crystal & space group & system & functional & result & expt. \\
\hline
C3H9ClGe & No. 11 & under 4 GPa pressure & optB88-vdW & directional harmonic mean hole mass ⟨1/mh*⟩⁻¹ 1.432 m0 & - \\
defect pyrochlore sodium tantalate & - & - & HSE06@PBE & calculated electronic band gap 4.26 eV & NaTaO3 (orthorhombic perovskite, Pnma): band gap 4.0 eV \\